{"formula": "strontium zinc oxide", "sg": "Pnma", "case": "bands: hse06, direction: fastest, kelvin: 300, field: 100, length: 50", "xc": "ensemble Monte Carlo (on r²SCAN's valleys corrected by HSE06)", "maximum drift velocity of electrons [10⁷ cm/s]": 2.00, "field at which electrons reach 90% of their maximum velocity [kV/cm]": 340, "field at the electrons' peak velocity [kV/cm]": 470, "fall of the electrons' velocity between the field of its maximum and twice that field [%]": 30, "drift velocity of electrons at 100 kV/cm [10⁷ cm/s]": 0.90, "mean energy of electrons at 100 kV/cm [eV]": 0.051}